Computed values

- pristine (001) facet of m-HfO2, surface Hf atom (bonded to 6 O, and to F of the adsorbate; 1.1 Å below the adsorbate-free surface's top heavy atom; Hf-O 1.92 to 2.62 Å, Hf-adsorbate F 2.31 Å) beside reacted hexafluorobutadiene (split into C4F4 (on Hf and O) and 2 × F (on Hf)), surface coverage 0.95 nm⁻²: HSE06 ΔSCF on r2SCAN+rVV10 geometries (remark: its lab check passed, but had no case like this; the surface is metastable, as it has a lower form; its calibration, in a metal, may not carry over; other products may be lower; less sure for a transition metal in a compound) Hf 4f7/2 core ionization energy (relative to the vacuum level of the surface with no adsorbate, calibrated using one experimental peak) 22.32 eV